Q: What does DFT (r2SCAN) give for Si0.51Ta0.32Al0.17O1.15N0.62 glass (remark: a learned potential made the glass)?
A: The formation energy is -2.187 eV atom⁻¹.